Simulation summary

[r2SCAN+rVV10//rev-vdW-DF2] reaction NiCp(NO)* → Ni(Cp)* + NO* on Ni-terminated δ-Ni2Si(100) (axes b < a < c) precovered with 2.9 N(CH3)2 per nm², supercell area of 1.05 nm² (remark: the same calculation in rev-vdW-DF2 missed its lab check on clean surfaces' barriers; the barrier may be too high, as the path starts above the reactants' lowest state; the layer rearranges into a higher form than its reference, and a lower one may exist): TS energy vs. gas-phase reactant = -2.00 eV, transition-state energy relative to that on the clean surface, both referenced to the gas phase = 0.60 eV
[rev-vdW-DF2] surface reaction CH3OH_ads → CH3O_ads + H_ads on Ru(0001) with 5.9 × 10¹⁴ cm⁻² of preadsorbed CO, supercell area of 1.02 nm² (remark: this method missed its lab check on clean surfaces' barriers; any barrier to entering the layer is left out): TS energy vs. gas-phase reactant = -0.08 eV
[optB88-vdW//rev-vdW-DF2] reaction IrCp(CO)2* → Ir(cyclo[CCHCHCHCH])(CO)2* + H* on Ir(111) precovered with 3.7 NH per nm², supercell area of 1.61 nm² (remark: the same calculation in rev-vdW-DF2 missed its lab check on clean surfaces' barriers; the layer has a lower arrangement that the search missed; the layer rearranges into a higher form than its reference, and a lower one may exist; the search may have missed a lower arrangement of the layer): TS energy vs. gas-phase reactant = -1.85 eV, transition-state energy relative to that on the clean surface, both referenced to the gas phase = 0.80 eV
[optB88-vdW//rev-vdW-DF2] reaction Rh(acac)3* → Rh(acac)2* + acac* on Rh(111) precovered with 3.2 C2H5 per nm², 1.57 nm² cell, acac: acetylacetonate (remark: the same calculation in rev-vdW-DF2 missed its lab check on clean surfaces' barriers; any barrier to entering the layer is left out; DFT didn't follow the whole path): TS energy vs. gas-phase reactant = -0.32 eV
[RPBE//rev-vdW-DF2] reaction AlH2(acac)* → AlH2* + acac* on Al-terminated NiAl(100), acac: acetylacetonate: TS energy vs. gas-phase reactant = -1.23 eV
[RPBE//rev-vdW-DF2] reaction Ti(C6H6)2* → Ti(cyclo[CCHCHCHCHCH])(C6H6)* + H* on Si-terminated C54-TiSi2(111) precovered with 3.9 N(CH3)2 per nm², supercell area of 1.82 nm² (remark: the surface itself rearranges; the layer rearranges into a higher form than its reference, and a lower one may exist; the search may have missed a lower arrangement of the layer): TS energy vs. gas-phase reactant = 3.89 eV
[RPBE//rev-vdW-DF2] the reaction SiF4* → SiF3* + F* on Si-terminated Mo3Si(110) precovered with 14.8 F per nm², 1.35 nm² cell (remark: the layer has a lower arrangement that the search missed; the barrier may be too high, as the path starts above the reactants' lowest state; the surface itself rearranges; counts from the reactant's rearranged layer; the top may be too high, as its layer is in a higher form than the reactant's; may include a further rebuilding of the surface): TS energy vs. gas-phase reactant = 3.67 eV, transition-state energy relative to that on the clean surface, both referenced to the gas phase = 2.52 eV
[RPBE//rev-vdW-DF2] elementary step MoO2Cl2* → MoOCl2* + O* on the Si termination of tetragonal MoSi2(112) at 8.1 nm⁻² Cl precoverage, supercell area of 1.24 nm² (remark: the layer has a lower arrangement that the search missed; the surface itself rearranges; the layer rearranges into a higher form than its reference, and a lower one may exist; may include a further rebuilding of the surface; any barrier to entering the layer is left out): TS energy vs. gas-phase reactant = 2.08 eV
[RPBE//rev-vdW-DF2] reaction Mo(CH2CHCH2)Cp(CO)2* → Mo(CH2CHCH2)(CO)2* + (Cp)* on Mo(110) precovered with 11.4 O per nm², supercell area of 1.75 nm² (remark: the layer has a lower arrangement that the search missed; the layer rearranges into a higher form than its reference, and a lower one may exist; a lower path may have been missed; only an estimate, as no saddle converged; DFT didn't follow the whole path): TS energy vs. gas-phase reactant = 4.70 eV
[optB88-vdW//rev-vdW-DF2] reaction SiH3N(CH3)2* → N(CH3)2* + SiH3* on Ni/Si-terminated NiSi(111) precovered with 1.9 (EtCp) per nm², supercell area of 1.54 nm² (remark: the same calculation in rev-vdW-DF2 missed its lab check on clean surfaces' barriers; any barrier to entering the layer is left out): TS energy vs. gas-phase reactant = -0.55 eV
[RPBE//rev-vdW-DF2] TiBr4* dissociation into TiBr3* and Br* on Al-terminated Al3Ti(110) with 17.1 preadsorbed H atoms per nm², supercell area of 1.4 nm² (remark: the layer rearranges into a higher form than its reference, and a lower one may exist; the search may have missed a lower arrangement of the layer; any barrier to entering the layer is left out): TS energy vs. gas-phase reactant = 0.49 eV
[RPBE//rev-vdW-DF2] the reaction Si3H8* → SiH3SiH2SiH2* + H* on Si-terminated NiSi2(111) precovered with 7.8 CO per nm², 1.15 nm² cell (remark: the layer has a lower arrangement that the search missed; the surface itself rearranges; counts from the reactant's rearranged layer; the top may be too high, as its layer is in a higher form than the reactant's; the layer is metastable; any barrier to entering the layer is left out): TS energy vs. gas-phase reactant = 1.64 eV
[r2SCAN+rVV10//rev-vdW-DF2] reaction Sc(MeCp)3* → Sc(MeCp)2* + (MeCp)* on Al/Sc-terminated Al3Sc(111) precovered with 3.4 C2H5 per nm², supercell area of 2.03 nm² (remark: the same calculation in rev-vdW-DF2 missed its lab check on clean surfaces' barriers; the barrier may be too high, as the path starts above the reactants' lowest state; only an estimate, as no saddle converged): TS energy vs. gas-phase reactant = 0.66 eV
[optB88-vdW//rev-vdW-DF2] the reaction SiH2I2* → SiH2I* + I* on Co/Si-terminated CoSi(100) precovered with 3.2 Me-amd per nm², 1.56 nm² cell, Me-amd: N,N'-dimethylacetamidinate (remark: the same calculation in rev-vdW-DF2 missed its lab check on clean surfaces' barriers; the layer has a lower arrangement that the search missed; the saddle has no imaginary mode on a rigid slab; any barrier to entering the layer is left out; the saddle is mainly another motion than the bond's breaking): TS energy vs. gas-phase reactant = -0.27 eV
[optB88-vdW//rev-vdW-DF2] reaction Cu(dmap)2* → Cu(CH3N(CH3)CH2C(CH3)O)(dmap)* + H* on Al/Cu-terminated θ-CuAl2(101), dmap: 1-dimethylamino-2-propoxide (remark: the same calculation in rev-vdW-DF2 missed its lab check; the barrier may be far too high, as the path may not begin at the reactant's lowest pose; it probably has a faster way to split): TS energy vs. gas-phase reactant = -2.80 eV
[optB88-vdW//rev-vdW-DF2] reaction Ru(dmbd)(CO)3* → Ru(dmbd)(CO)2* + CO* on Al-terminated RuAl(100) precovered with 14.9 Al per nm², 1.61 nm² cell, dmbd: 2,3-dimethylbutadiene (remark: the same calculation in rev-vdW-DF2 missed its lab check on clean surfaces' barriers; the saddle has no imaginary mode on a rigid slab; the surface itself rearranges; the layer is metastable; the saddle is mainly another motion than the bond's breaking): TS energy vs. gas-phase reactant = -1.59 eV, transition-state energy relative to that on the clean surface, both referenced to the gas phase = -0.89 eV
[r2SCAN+rVV10//rev-vdW-DF2] TaF5(ads) → TaF4(ads) + F(ads) on Si-terminated TaSi2(10-12) at an F precoverage of 15.7 nm⁻², supercell area of 1.53 nm² (remark: the same calculation in rev-vdW-DF2 missed its lab check on clean surfaces' barriers; the layer has a lower arrangement that the search missed; the surface itself rearranges; counts from the reactant's rearranged layer; the search may have missed a lower arrangement of the layer; may include a further rebuilding of the surface; any barrier to entering the layer is left out): TS energy vs. gas-phase reactant = -0.36 eV
[RPBE//rev-vdW-DF2] the reaction Si2H6* → SiH3SiH2* + H* on Si-terminated NbSi2(10-12) precovered with 6.5 Br per nm², 1.53 nm² cell (remark: the saddle has no imaginary mode on a rigid slab; the surface itself rearranges; any barrier to entering the layer is left out; DFT didn't follow the whole path): TS energy vs. gas-phase reactant = 1.34 eV
[rev-vdW-DF2] reaction Al(EtCp)(CH3)2* → Al(CH3)2* + (EtCp)* on Al-terminated Ni2Al3(10-11) (remark: this method missed its lab check): TS energy vs. gas-phase reactant = -1.86 eV
[RPBE//rev-vdW-DF2] reaction Co(iPr-dad)2* → Co(CH3CH(CH3)NCHCNCH(CH3)CH3)(iPr-dad)* + H* on Si-terminated CoSi2(111) precovered with 0.7 iPr-dad per nm², 1.49 nm² cell, iPr-dad: 1,4-diisopropyl-1,4-diazabutadiene (remark: any barrier to entering the layer is left out): TS energy vs. gas-phase reactant = 2.46 eV
[r2SCAN+rVV10//rev-vdW-DF2] surface reaction SiH3CH3* → CH3* + SiH3* over Si-terminated tetragonal WSi2(112) pre-covered by 6.4 Br atoms per square nanometre, supercell area of 1.24 nm² (remark: the same calculation in rev-vdW-DF2 missed its lab check on clean surfaces' barriers; the layer has a lower arrangement that the search missed; the surface itself rearranges; the layer rearranges into a higher form than its reference, and a lower one may exist; only an estimate, as no saddle converged): TS energy vs. gas-phase reactant = 2.39 eV, transition-state energy relative to that on the clean surface, both referenced to the gas phase = 1.52 eV